First-principles data

transition-state theory on r2SCAN+rVV10 run on a single Mo adatom on two layers of pseudomorphic Nb on W(110) (remark: not checked against measurements; the added element's arrangement is assumed) finished: hopping rate per path in the easiest direction at 25 °C = 1.7e+08 s⁻¹, hopping rate per path in the easiest direction at 100 °C = 1.1e+09 s⁻¹, hopping rate per path in the easiest direction at 250 °C = 8.8e+09 s⁻¹, hopping rate per path in the easiest direction at 400 °C = 2.8e+10 s⁻¹
transition-state theory on RPBE with r2SCAN+rVV10's prefactor run on individual W adatom on Cu(111) at +3% (tensile) in-plane biaxial strain (remark: not checked against measurements; only a scale, as the barrier is under 3 kT) finished: hopping rate per path in the easiest direction at 25 °C = 6.9e+11 s⁻¹, hopping rate per path in the easiest direction at 100 °C = 8e+11 s⁻¹, hopping rate per path in the easiest direction at 250 °C = 9.6e+11 s⁻¹, hopping rate per path in the easiest direction at 400 °C = 1.1e+12 s⁻¹
transition-state theory on r2SCAN+rVV10 run on single adatom of W on Ru(0001) with one quarter of its top-layer sites taken by Ni (remark: not checked against measurements; the added element's arrangement is assumed) finished: hopping rate per path in the easiest direction at 25 °C = 0.018 s⁻¹, hopping rate per path in the easiest direction at 100 °C = 13 s⁻¹, hopping rate per path in the easiest direction at 250 °C = 22000 s⁻¹, hopping rate per path in the easiest direction at 400 °C = 1.4e+06 s⁻¹
transition-state theory on PBEsol run on Co adatom on Ti(0001) (remark: the same calculation in r2SCAN+rVV10 missed its lab check on barriers; the program warned about an electronic state; functionals disagree on its spin) finished: hopping rate per path in the easiest direction at 25 °C = 6.2e+07 s⁻¹, hopping rate per path in the easiest direction at 100 °C = 5.4e+08 s⁻¹, hopping rate per path in the easiest direction at 250 °C = 6.4e+09 s⁻¹, hopping rate per path in the easiest direction at 400 °C = 2.5e+10 s⁻¹
transition-state theory on PBEsol with r2SCAN+rVV10's prefactor run on Pt adatom on Mo(110) (remark: the same calculation in r2SCAN+rVV10 missed its lab check on barriers) finished: hopping rate per path in the easiest direction at 25 °C = 120 s⁻¹, hopping rate per path in the easiest direction at 100 °C = 12000 s⁻¹, hopping rate per path in the easiest direction at 250 °C = 2.3e+06 s⁻¹, hopping rate per path in the easiest direction at 400 °C = 4.1e+07 s⁻¹
transition-state theory on PBEsol run on single adatom of Ru on Ta(110) with one quarter of its top-layer sites taken by Ti (remark: not checked against measurements; the added element's arrangement is assumed) finished: hopping rate per path in the easiest direction at 25 °C = 0.53 s⁻¹, hopping rate per path in the easiest direction at 100 °C = 170 s⁻¹, hopping rate per path in the easiest direction at 250 °C = 130000 s⁻¹, hopping rate per path in the easiest direction at 400 °C = 5e+06 s⁻¹
transition-state theory on RPBE with PBEsol's prefactor run on Rh self-adatom on Rh(111) with 25 at.% Ni in the outermost layer (remark: not checked against measurements; the program warned about an electronic state; functionals disagree on its spin; the added element's arrangement is assumed) finished: hopping rate per path in the easiest direction at 25 °C = 2.3e+09 s⁻¹, hopping rate per path in the easiest direction at 100 °C = 9.4e+09 s⁻¹, hopping rate per path in the easiest direction at 250 °C = 4.8e+10 s⁻¹, hopping rate per path in the easiest direction at 400 °C = 1.2e+11 s⁻¹
transition-state theory on r2SCAN+rVV10 run on N adatom on Ir(111) (remark: this method missed its lab check on barriers) finished: hopping rate per path in the easiest direction at 25 °C = 4.8 s⁻¹, hopping rate per path in the easiest direction at 100 °C = 1500 s⁻¹, hopping rate per path in the easiest direction at 250 °C = 980000 s⁻¹, hopping rate per path in the easiest direction at 400 °C = 3.7e+07 s⁻¹
transition-state theory on r2SCAN+rVV10 with RPBE's prefactor run on O adatom on Co(0001) (remark: this method missed its lab check on barriers) finished: hopping rate per path in the easiest direction at 25 °C = 5.5e+07 s⁻¹, hopping rate per path in the easiest direction at 100 °C = 5.9e+08 s⁻¹, hopping rate per path in the easiest direction at 250 °C = 9e+09 s⁻¹, hopping rate per path in the easiest direction at 400 °C = 4.1e+10 s⁻¹
transition-state theory on rev-vdW-DF2 with r2SCAN+rVV10's prefactor run on a single P adatom on bare TiN(100) (remark: the same calculation in r2SCAN+rVV10 missed its lab check on barriers) finished: hopping rate per path in the easiest direction at 25 °C = 6.9e-11 s⁻¹, hopping rate per path in the easiest direction at 100 °C = 2.7e-06 s⁻¹, hopping rate per path in the easiest direction at 250 °C = 0.47 s⁻¹, hopping rate per path in the easiest direction at 400 °C = 380 s⁻¹
transition-state theory on r2SCAN+rVV10 run on a single Cu adatom on bare AlN(10-10) (remark: this method missed its lab check on barriers) finished: hopping rate per path in the easiest direction at 25 °C = 1300 s⁻¹, hopping rate per path in the easiest direction at 100 °C = 110000 s⁻¹, hopping rate per path in the easiest direction at 250 °C = 1.7e+07 s⁻¹, hopping rate per path in the easiest direction at 400 °C = 2.7e+08 s⁻¹
transition-state theory on PBEsol with r2SCAN+rVV10's prefactor run on single Cu atom adsorbed on clean GaAs(110) (remark: the same calculation in r2SCAN+rVV10 missed its lab check on barriers; the adatom is metastable, as it's lower once it enters or rearranges the surface) finished: hopping rate per path in the easiest direction at 25 °C = 1.2e+11 s⁻¹
transition-state theory on r2SCAN+rVV10 run on individual chlorine atom on a bare (0001)-oriented alpha-Al2O3 substrate (remark: this method missed its lab check on barriers; may depend on the cell and k-mesh) finished: hopping rate per path in the easiest direction at 25 °C = 2.7e-05 s⁻¹, hopping rate per path in the easiest direction at 100 °C = 0.073 s⁻¹, hopping rate per path in the easiest direction at 250 °C = 590 s⁻¹, hopping rate per path in the easiest direction at 400 °C = 87000 s⁻¹
transition-state theory on PBEsol run on a single Ir adatom on Al(111) (remark: the same calculation in r2SCAN+rVV10 missed its lab check on barriers; the adatom is metastable, as it's lower once it enters or rearranges the surface; the prefactor is assumed, and may be tenfold off) finished: hopping rate per path in the easiest direction at 25 °C = 4.7e+08 s⁻¹, hopping rate per path in the easiest direction at 100 °C = 3.9e+09 s⁻¹, hopping rate per path in the easiest direction at 250 °C = 4.9e+10 s⁻¹, hopping rate per path in the easiest direction at 400 °C = 2.1e+11 s⁻¹
transition-state theory on PBEsol with r2SCAN+rVV10's prefactor run on Ag_1 on monolayer WSe2 (remark: the same calculation in r2SCAN+rVV10 missed its lab check on barriers; only a scale, as the barrier is under 3 kT) finished: hopping rate per path in the easiest direction at 25 °C = 4.6e+10 s⁻¹, hopping rate per path in the easiest direction at 100 °C = 8.2e+10 s⁻¹, hopping rate per path in the easiest direction at 250 °C = 1.6e+11 s⁻¹, hopping rate per path in the easiest direction at 400 °C = 2.4e+11 s⁻¹
transition-state theory on RPBE with r2SCAN+rVV10's prefactor run on Ti adatom on Ag(111) (remark: the same calculation in r2SCAN+rVV10 missed its lab check on barriers; only a scale, as the barrier is under 3 kT) finished: hopping rate per path in the easiest direction at 25 °C = 9.3e+11 s⁻¹, hopping rate per path in the easiest direction at 100 °C = 1.1e+12 s⁻¹, hopping rate per path in the easiest direction at 250 °C = 1.2e+12 s⁻¹, hopping rate per path in the easiest direction at 400 °C = 1.3e+12 s⁻¹